Simulation summary

compound & theory & remark & Eth (thermochemical, 0 K) [eV] \\
\hline
e + InI → In+ + I- + e (ion-pair production, gas phase) & ωB97M-V//ωB97X-D3(BJ) & not checked against measurements & 5.95 \\